We ran HSE06 on F on C's site next to Ga on Si's site in 4H-SiC [P63mc] (4H polytype, charge +1, spin 1/2, on the hexagonal site of Si and the quasi-cubic site of C, about C1 symmetry, nucleus: Ga with 3 C at 1.94 to 1.95 Å, part of the defect, 3.44 Å from the atom with the most spin) (remark: this charge is never the stable one; the isotropic part lacks core polarization) and found that its isotropic hyperfine parameter a(⁶⁹Ga) is 38.4 MHz and its anisotropic part (A∥ − a$_{iso}$)/2 of the ⁶⁹Ga hyperfine interaction is 17.8 MHz.